First-principles data

When a recoiling N atom in Si3N4 (β-Si3N4 structure, off the threefold axes, bonded to 3 Si, 182-atom cell at 0 K, kicked along [-0.28 -0.4 0.68 1], 27° from pointing at a bonded neighbour, on a line that passes 0.5 Å from the N atom 2.8 Å ahead, one trajectory after a recoil of 27.1 eV) is calculated with r2SCAN molecular dynamics, the distance of the primary knock-on atom (PKA) from its initial position at 2.33 fs is 0.44 Å, the distance of the primary knock-on atom (PKA) from its initial position at 3.51 fs is 0.63 Å, the distance of the primary knock-on atom (PKA) from its initial position at 5.44 fs is 0.87 Å, the distance of the primary knock-on atom (PKA) from its initial position at 7.92 fs is 1.08 Å, the distance of the primary knock-on atom (PKA) from its initial position at 11.44 fs is 1.40 Å and the distance of the primary knock-on atom (PKA) from its initial position at 17.18 fs is 1.91 Å. We ran r2SCAN molecular dynamics on a recoiling As atom in GaAs (gallium arsenide) (F-43m, #216) (bonded to 4 Ga, 144-atom cell at 0 K, kicked about 3° off [100], 52° from pointing at a bonded neighbour, on a line that passes 1.9 Å from the Ga atom 4.3 Å ahead, one trajectory after a recoil of 13.1 eV) and found that its distance of the primary knock-on atom (PKA) from its initial position at 62.1 fs is 2.61 Å, its distance of the primary knock-on atom (PKA) from its initial position at 92.14 fs is 3.24 Å, its distance of the primary knock-on atom (PKA) from its initial position at 137.14 fs is 3.67 Å, its distance of the primary knock-on atom (PKA) from its initial position at 204.64 fs is 4.12 Å, its distance of the primary knock-on atom (PKA) from its initial position at 302.14 fs is 4.48 Å and its distance of the primary knock-on atom (PKA) from its initial position at 452.14 fs is 5.23 Å. When a recoiling Si atom in Si (Fd-3m) (bonded to 4 Si, 144-atom cell at 0 K, kicked about 3° off [-3-1-1], 57° from pointing at a bonded neighbour, on a line that passes 0.2 Å from the Si atom 4.5 Å ahead, one trajectory after a recoil of 22.6 eV) is calculated with r2SCAN molecular dynamics, the distance of the primary knock-on atom (PKA) from its initial position at 36.27 fs is 3.14 Å, the distance of the primary knock-on atom (PKA) from its initial position at 54.68 fs is 3.09 Å and the distance of the primary knock-on atom (PKA) from its initial position at 81.8 fs is 3.02 Å. When a recoiling C atom in C (Fd-3m) (bonded to 4 C, 184-atom cell at 0 K, kicked along [-1 -0.32 -0.49], 54° from pointing at a bonded neighbour, on a line that passes 0.4 Å from the C atom 2.9 Å ahead, one trajectory after a recoil of 42.8 eV) is calculated with r2SCAN molecular dynamics, the distance of the primary knock-on atom (PKA) from its initial position at 2.15 fs is 0.55 Å, the distance of the primary knock-on atom (PKA) from its initial position at 3.47 fs is 0.86 Å, the distance of the primary knock-on atom (PKA) from its initial position at 4.88 fs is 1.17 Å, the distance of the primary knock-on atom (PKA) from its initial position at 7.48 fs is 1.68 Å, the distance of the primary knock-on atom (PKA) from its initial position at 11.21 fs is 2.19 Å and the distance of the primary knock-on atom (PKA) from its initial position at 15.86 fs is 2.43 Å. We ran r2SCAN molecular dynamics on a recoiling O atom in HfO2 (hafnium oxide) (monoclinic baddeleyite structure, axes a < b < c, β = 99°, bonded to 4 Hf, 192-atom cell at 0 K, kicked about 3° off [-100], 43° from pointing at a bonded neighbour, on a line that passes 1.2 Å from the O atom 2.2 Å ahead, one trajectory after a recoil of 20.6 eV) (remark: may be off, as a trajectory didn't conserve energy well) and found that its distance of the primary knock-on atom (PKA) from its initial position at 27.9 fs is 2.58 Å, its distance of the primary knock-on atom (PKA) from its initial position at 43.04 fs is 3.05 Å, its distance of the primary knock-on atom (PKA) from its initial position at 62.96 fs is 3.01 Å, its distance of the primary knock-on atom (PKA) from its initial position at 92.31 fs is 3.21 Å, its distance of the primary knock-on atom (PKA) from its initial position at 140.56 fs is 3.43 Å and its distance of the primary knock-on atom (PKA) from its initial position at 208.06 fs is 3.65 Å. We ran r2SCAN molecular dynamics on a recoiling Ge atom in SiGe (F-43m, #216) (bonded to 4 Si, 144-atom cell at 0 K, kicked along [1 0.08 0.09], 55° from pointing at a bonded neighbour, on a line that passes 1.4 Å from the Si atom 4.4 Å ahead, one trajectory after a recoil of 20.6 eV) and found that its distance of the primary knock-on atom (PKA) from its initial position at 5.9 fs is 0.43 Å, its distance of the primary knock-on atom (PKA) from its initial position at 9.05 fs is 0.66 Å, its distance of the primary knock-on atom (PKA) from its initial position at 12.31 fs is 0.88 Å, its distance of the primary knock-on atom (PKA) from its initial position at 17.45 fs is 1.21 Å, its distance of the primary knock-on atom (PKA) from its initial position at 26.65 fs is 1.77 Å and its distance of the primary knock-on atom (PKA) from its initial position at 40.46 fs is 2.55 Å. When a recoiling O atom in SiO2 (silica) (α-quartz structure, bonded to 2 Si, 180-atom cell at 0 K, kicked along [0.45 0.55 -1 -0.62], 48° from pointing at a bonded neighbour, on a line that passes 0.6 Å from the O atom 4.5 Å ahead, one trajectory after a recoil of 22.6 eV) is calculated with r2SCAN molecular dynamics, the distance of the primary knock-on atom (PKA) from its initial position at 311.69 fs is 4.60 Å. When a recoiling N atom in AlN (aluminum nitride) (P63mc, #186) (wurtzite structure, bonded to 4 Al, 192-atom cell at 0 K, kicked about 3° off [000-1], 3° from pointing at a bonded neighbour, on a line that passes 0.1 Å from the Al atom 1.9 Å ahead, one trajectory after a recoil of 117 eV) is calculated with r2SCAN molecular dynamics, the distance of the primary knock-on atom (PKA) from its initial position at 25.8 fs is 0.93 Å, the distance of the primary knock-on atom (PKA) from its initial position at 38.68 fs is 1.86 Å, the distance of the primary knock-on atom (PKA) from its initial position at 58.77 fs is 2.11 Å, the distance of the primary knock-on atom (PKA) from its initial position at 88.09 fs is 1.07 Å, the distance of the primary knock-on atom (PKA) from its initial position at 130.71 fs is 0.31 Å and the distance of the primary knock-on atom (PKA) from its initial position at 196.79 fs is 0.86 Å. When a recoiling Mg atom in MgO (magnesium oxide) (Fm-3m, #225) (bonded to 6 O, 184-atom cell at 0 K, kicked about 3° off [211], 37° from pointing at a bonded neighbour, on a line that passes 1.1 Å from the O atom 3.5 Å ahead, one trajectory after a recoil of 56.3 eV) is calculated with r2SCAN molecular dynamics, the distance of the primary knock-on atom (PKA) from its initial position at 3.19 fs is 0.67 Å, the distance of the primary knock-on atom (PKA) from its initial position at 4.81 fs is 0.99 Å, the distance of the primary knock-on atom (PKA) from its initial position at 7.05 fs is 1.42 Å, the distance of the primary knock-on atom (PKA) from its initial position at 10.08 fs is 1.94 Å, the distance of the primary knock-on atom (PKA) from its initial position at 15.51 fs is 2.70 Å and the distance of the primary knock-on atom (PKA) from its initial position at 22.87 fs is 3.10 Å. We ran r2SCAN molecular dynamics on a recoiling Ge atom in Ge (Fd-3m) (bonded to 4 Ge, 144-atom cell at 0 K, kicked about 3° off [110], 37° from pointing at a bonded neighbour, on a line that passes 0.2 Å from the Ge atom 4.0 Å ahead, one trajectory after a recoil of 32.6 eV) and found that its distance of the primary knock-on atom (PKA) from its initial position at 666.6 fs is 7.45 Å, its distance of the primary knock-on atom (PKA) from its initial position at 1000.85 fs is 7.24 Å and its distance of the primary knock-on atom (PKA) from its initial position at 1495.85 fs is 7.38 Å. When a recoiling C atom in SiC (silicon carbide) (F-43m, #216) (bonded to 4 Si, 184-atom cell at 0 K, kicked about 3° off [110], 33° from pointing at a bonded neighbour, on a line that passes 0.2 Å from the C atom 3.1 Å ahead, one trajectory after a recoil of 24.8 eV) is calculated with r2SCAN molecular dynamics, the distance of the primary knock-on atom (PKA) from its initial position at 23.71 fs is 2.75 Å, the distance of the primary knock-on atom (PKA) from its initial position at 35.97 fs is 3.56 Å, the distance of the primary knock-on atom (PKA) from its initial position at 54.97 fs is 4.00 Å, the distance of the primary knock-on atom (PKA) from its initial position at 81.02 fs is 3.91 Å, the distance of the primary knock-on atom (PKA) from its initial position at 121.04 fs is 2.98 Å and the distance of the primary knock-on atom (PKA) from its initial position at 181.61 fs is 2.10 Å. When a recoiling Al atom in Al2O3 (alumina) (corundum structure, bonded to 6 O, 190-atom cell at 0 K, kicked along [1 -0.12 -0.88 -0.05], 38° from pointing at a bonded neighbour, on a line that passes 0.8 Å from the Al atom 2.7 Å ahead, one trajectory after a recoil of 81 eV) is calculated with r2SCAN molecular dynamics, the distance of the primary knock-on atom (PKA) from its initial position at 3.28 fs is 0.78 Å, the distance of the primary knock-on atom (PKA) from its initial position at 4.72 fs is 1.09 Å, the distance of the primary knock-on atom (PKA) from its initial position at 7.32 fs is 1.60 Å, the distance of the primary knock-on atom (PKA) from its initial position at 10.95 fs is 2.17 Å, the distance of the primary knock-on atom (PKA) from its initial position at 16.36 fs is 2.55 Å and the distance of the primary knock-on atom (PKA) from its initial position at 24.12 fs is 2.71 Å. We ran r2SCAN molecular dynamics on a recoiling N atom in Si2N2O (disilicon dinitride oxide) (sinoite structure, axes c < b < a, bonded to 3 Si, 200-atom cell at 0 K, kicked along [0.34 0.45 -1], 51° from pointing at a bonded neighbour, on a line that passes 1.3 Å from the Si atom 1.1 Å ahead, one trajectory after a recoil of 17.2 eV) and found that its distance of the primary knock-on atom (PKA) from its initial position at 2.92 fs is 0.44 Å, its distance of the primary knock-on atom (PKA) from its initial position at 3.66 fs is 0.54 Å, its distance of the primary knock-on atom (PKA) from its initial position at 5.16 fs is 0.75 Å, its distance of the primary knock-on atom (PKA) from its initial position at 7.58 fs is 1.04 Å, its distance of the primary knock-on atom (PKA) from its initial position at 12.23 fs is 1.50 Å and its distance of the primary knock-on atom (PKA) from its initial position at 18.07 fs is 1.90 Å.